Simulation summary

| Crystal | Space group | Case | Method | Remark | Result |
|---|---|---|---|---|---|
| gas-phase addition Mo((CH3)3CN)2Cl2 + BCl3 → Mo(BCl2NC(CH3)3)((CH3)3CN)Cl3 | - | - | ωB97X-D3(BJ) | - | Mo partial charge in the first reactant (Hirshfeld scheme) 0.70 e; length of the reacting B–Cl bond in the second reactant 1.74 Å; B–Cl Mayer bond order in the second reactant (reacting bond) 1.33; B Hirshfeld charge (reactant 2) 0.16 e |
| Hf-doped MgZnO2 (Pmc2₁), 12.5% Hf_Mg, 2.6×10²¹ cm⁻³ | - | ordered alloy, neutral dopants (periodic supercell), pristine r2SCAN lattice, site symmetry Cs, spin-orbit coupling excluded | HSE06 on r2SCAN geometries | not checked against measurements; the host is distorted throughout the cell | doping-induced valence band edge shift (aligned at the host cores) -0.185 eV; band-unfolding weight of the VBM state 74 %; fraction of the valence band edge state on hafnium 0.3 % |
| non-crystalline Ga-Zn oxide of metal composition Ga:Zn = 1:5 | - | O atom (bonded to 1 Ga and 2 Zn; to 1 Ga and 3 Zn without the defect; 2.50 Å from the defect) at an O vacancy (charge +2; the missing O was bonded to 2 Ga and 1 Zn; nearest metals Ga at 1.9 Å, Zn at 2.2 Å, Zn at 3.3 Å, Zn at 3.5 Å and Zn at 3.5 Å) | r²SCAN | such values missed their lab check; a learned potential made the glass; includes a lasting rearrangement of the glass | ¹⁷O quadrupole coupling constant (C_Q) 5.62 MHz; electric-field-gradient (EFG) asymmetry η 0.64 |
| InGaZnO4 in the R3m structure with 11.1% V occupancy of the Zn positions (dopant density 1.4×10²¹ cm⁻³) | - | crystalline, Ga and Zn in distinct layers, ordered neutral dopants, lattice constants fixed at pristine r2SCAN values, SOC neglected | HSE06 on r2SCAN geometries | not checked against measurements | calculated undoped host band gap 2.995 eV |
| non-crystalline In-Zn oxide of metal composition In:Zn = 1:5 | - | Zn atom (bonded to 3 O; to 4 O without the defect; 1.87 Å from the defect) at an O vacancy holding one H (charge -1; as H on metal; the missing O was bonded to 1 In and 3 Zn; nearest metals Zn at 1.6 Å, Zn at 1.9 Å, In at 2.1 Å, Zn at 2.5 Å and Zn at 3.1 Å) | LAK on r2SCAN geometries | such values missed their lab check; a learned potential made the glass; it may ionize in a larger cell; metals trap two of the electrons, and in HSE06 such forms are almost never as stable as charge +1; the sign means little, as η is near 1 | nuclear quadrupole coupling constant C_Q of ⁶⁷Zn -25.3 MHz |
| zinc-blende GaAs | F-43m | Pd on Ga's site, in its lowest form at each charge | r²SCAN | the spin is unsure | relaxation volume in charge state -1 with the Fermi level at the valence band maximum 0.3 Å3; trace of the relaxation volume tensor for q = -1, EF at the CBM -17.4 Å3; lower bound over defect orientations of the formation energy change per unit tensile biaxial strain in the (001) plane, charge -1, Fermi level at VBM -38 meV/%; biaxial strain coefficient of the defect formation energy ((001) plane, tensile positive), highest value over all orientations, charge state -1, Fermi energy at the valence-band edge 17 meV/%; rate of change of the formation energy with uniaxial-stress tensile strain along [110], q = -1, Fermi energy at the valence band edge, lowest value over orientations -58 meV/%; maximum strain derivative of the defect formation energy over orientations, uniaxial tension along [110], charge state -1, Fermi level at the VBM 21 meV/% |
| wurtzite zinc oxide | P6_3mc | Zn vacancy paired with F replacing O, net magnetization 1 μB (q = 0), 0 μB (q = -1) | HSE06 | from an extrapolated curve; such barriers missed their lab check, and real ones can be far lower | classical hole-capture energy barrier from the crossing of the configuration-coordinate curves, initial charge -1 0.04 eV |
| gas-phase dissociative electron attachment e⁻ + Cu(acac)(NMe3) → Cu(acac)⁻ + NMe3 | - | acac: acetylacetonato | ωB97M-V//ωB97X-D3(BJ) | not checked against measurements | minimum energy thermochemically required for the reaction at 0 K 0.97 eV |
| splitting of chemisorbed MoO(OH)Cl2 into adsorbed MoO2Cl2 and a hydrogen adatom on Si-terminated Mo5Si3(110) | - | - | harmonic transition-state theory on RPBE//rev-vdW-DF2 | a bond is so stretched that an adsorbate may be little more than its pieces | log10(kf/s⁻¹) at 200 °C -0.4; log10(kf/s⁻¹) at 300 °C 2.0; log10(kf/s⁻¹) at 400 °C 3.7 |
| bilayer of GaSe-type GaInSe2 (Se-In-Ga-Se from the bottom) on ZrSe2 in AbC BccB stacking | - | stacking listed bottom to top, anions in uppercase, layers strained to a common in-plane lattice constant | rev-vdW-DF2 | not checked against measurements | out-of-plane potential difference (top minus bottom, in vacuum) 249.3 mV; interlayer shear mode frequency in the rigid-layer approximation 10.8 cm⁻¹; rigid-layer LBM frequency 27.9 cm⁻¹ |
| SiH3(NMe2) adsorbed on zinc-blende ZnS(110), with one H2S for each top Zn, a third of them split into SH and H | - | coverage 0.82 per nm², intact | r2SCAN+rVV10 | the surface is metastable, as it has a lower form; at best metastable, as a reacted form is lower in r2SCAN+rVV10 | net atoms-in-molecules (Bader) charge on the adsorbate 0.12 e; vacuum level shift ΔE_vac due to adsorption -0.68 eV |
| amorphous SiO2 with 4.1 OH/nm² | - | band of the Si-O stretch of OH bonded to Si (mixed with the bend of OH bonded to Si; motion of the slab's own bonds; the lower in wavenumber of 2 such; one mode per cell) at the reacting site after the step O-H* + SiCl4 → O-SiCl3* + HCl, 1.5 nm² surface cell | PBEsol | not checked against measurements; one small patch, and a learned potential made the glass; another conformer than in r2SCAN+rVV10; the product may have lower forms; rough, from few k-points | IIR per cell (in-plane, x + y) 410 km/mol |